{"formula": "ordered W0.25Mo0.75Se1.25Te0.75", "sg": "P3m1", "xc": "rVV10", "cell length a [Å]": 3.444, "lattice constant c [Å]": 27.10, "density ρ [g/cc]": 7.453, "average nearest-neighbor distance [Å]": 2.639}
{"formula": "Sr2HfSnO6", "sg": "P4/mmm", "case": "at 7.5 GPa", "xc": "PBEsol", "cell length a [Å]": 4.033, "lattice constant c [Å]": 8.013, "density ρ [g/cc]": 7.241, "average nearest-neighbor distance [Å]": 2.172, "smallest first-neighbour distance of strontium [Å]": 2.830, "d_max from Sr to its first coordination shell [Å]": 2.855}
{"formula": "lead tin oxide PbSnO2", "sg": "P4mm", "case": "+3.6% biaxial strain parallel to (001)", "xc": "rev-vdW-DF2", "cell length a [Å]": 4.062, "lattice constant c [Å]": 4.726, "density ρ [g/cc]": 7.623, "average nearest-neighbor distance [Å]": 2.295, "smallest first-neighbour distance of lead [Å]": 2.389, "d_max from Pb to its first coordination shell [Å]": 2.389}
{"formula": "ordered In0.5Ga0.25Al0.25Sb0.25As0.75", "sg": "Pmm2", "case": "under uniaxial strain of -1% in the [010] direction", "xc": "PBEsol", "cell length a [Å]": 4.239, "cell parameter along the b axis [Å]": 8.369, "lattice constant c [Å]": 6.005, "density ρ [g/cc]": 5.244, "average nearest-neighbor distance [Å]": 2.537, "smallest first-neighbour distance of antimony [Å]": 2.612}